DFT results

At the r2SCAN meta-GGA level, Ca2OsN4 (space group P21) shows a hole effective mass at 7° from [101] of 4.3 m0, a hole effective mass along the b axis of 6.2 m0 and a hole effective mass at 16° from [10−1] of 9.1 m0.

According to r2SCAN+U, Cr3Sb(PO4)4 (space group Pm) has a hole effective mass along the b axis of 1.6 m0, a hole effective mass at 2° from the a axis of 8.1 m0 and a hole effective mass at 2° from the normal to the ab plane of 41 m0.

According to r2SCAN+rVV10, Sr2Ag2USe5 (space group C2/m) has a hole effective mass along the b axis of 0.57 m0 and a mh* (∥ a) of 7.6 m0.

At the r2SCAN meta-GGA level, Y2O2Te (space group Fddd) shows a hole effective mass along the b axis of 0.37 m0, a hole eff. mass (c direction) of 1.2 m0 and a mh* (∥ a) of 1.6 m0.